Computed values

formula  system  functional  remark  result
bare tetragonal SrTiO3(001), SrO-ended  ordered monolayer of the amine C4H11N (R-NH2 → RNH2*, R = butyl)  r2SCAN+rVV10 on rev-vdW-DF2 geometries  not checked against measurements; a small difference, which magnifies errors  reaction energy ΔEr per molecule inserted into the monolayer (from 3.30 to 4.95 molecules/nm², negative if downhill) -1.0 eV
unpassivated (110) face of rutile-structured SnO2  ordered monolayer of the phosphonic acid C11H25O4P (R-PO(OH)2 → RPO3H* + H*, R = 11-hydroxyundecyl, H* on a surface anion)  BEEF-vdW on rev-vdW-DF2 geometries  not checked against measurements; sensitive to the slab's thickness; a small difference, which magnifies errors; at one density or more, a proton has passed between the heads, so the equation gives their average form; at one density or more, protons moved, so the layer isn't quite the equation's product  reaction energy ΔEr per molecule inserted into the monolayer (from 2.33 to 3.11 molecules/nm², negative if downhill) -2.3 eV
pristine Re(0001)  ordered monolayer of the thiol C4H10S (R-SH → RS* + ½ H2, R = butyl)  rev-vdW-DF2  not checked against measurements; a small difference, which magnifies errors  reaction energy ΔEr per molecule inserted into the monolayer (from 3.81 to 4.36 molecules/nm², negative if downhill) -2.4 eV; reaction energy ΔEr per molecule inserted into the monolayer (from 4.36 to 5.08 molecules/nm², negative if downhill) -1.8 eV
bare (100)-oriented ZrN surface  ordered monolayer of the thiol C4H10S (R-SH → RS* + ½ H2, R = butyl)  optB88-vdW on rev-vdW-DF2 geometries  not checked against measurements; a small difference, which magnifies errors  reaction energy ΔEr per molecule inserted into the monolayer (from 3.18 to 3.82 molecules/nm², negative if downhill) -2.4 eV; reaction energy ΔEr per molecule inserted into the monolayer (from 3.82 to 4.77 molecules/nm², negative if downhill) -2.4 eV